Simulation summary

Compound & Case & Functional & Remark & net growth per cycle (GPC) of Ru at 100 °C [atoms/nm²] \\
\hline
two-step thermal ALD cycle for Ru on Ru(10$\bar{1}$5) (Ru(cymene)(chd) followed by N$_{2}$H$_{4}$) & doses: 10 Pa for 2 s then 100 Pa for 10 s, with 5 s purges, chd: 1,3-cyclohexadiene, cymene: p-cymene & a mean-field microkinetic model on optB88-vdW//rev-vdW-DF2 (worse than guessing on published processes) & this model missed its lab check; every site acts as a step edge in the model; the precursor already loosens a ligand as it lands; the model has no sink for the precursor's carbon, so any that stays limits growth; no growth of Ru, with solid C favoured; that may be false, as this functional puts deposition too far uphill & 0.00 \\